DFT results

r2SCAN+rVV10 run on bare W(110), inhibitor layer of pinacolborane (bound by HBpin → BC6H12O2* + ½ H2), 1.48 nm² cell, 0.7 molecules per nm² (remark: this form may be reached only by further steps) finished: mean B–W bond distance between adsorbate and surface = 2.35 Å, mean O–W bond distance between adsorbate and surface = 2.19 Å, mean C–W bond distance between adsorbate and surface = 2.38 Å, mean Bader charge summed over the atoms of a molecule's largest adsorbed fragment = -1.21 e, change in the cell's dipole moment from the uninhibited surface (positive if its positive end points outward) = 0.86 e Å